DFT results

MgSc3Ir2 (P4/mmm), (110) surface, 6.6 Å film; r2SCAN+SOC (remark: doubtful: it includes the strain energy of another functional's geometry); specific surface energy 1.46 J m⁻²
CsMgBi (P4/nmm), (100) facet, 7.5 Å slab; PET-MAD-S 1.6 (machine-learned potential); specific surface energy 0.37 J m⁻²
Zr3O (R-3c), (10-10) surface, 4.8 Å film; r2SCAN meta-GGA; specific surface energy 1.89 J m⁻²
ordered Ga<sub>0.2</sub>Al<sub>0.8</sub>N (I4/m), (110) facet, 9.1 Å slab; DFT-LDA (remark: doubtful: it includes the strain energy of another functional's geometry); specific surface energy 2.37 J m⁻²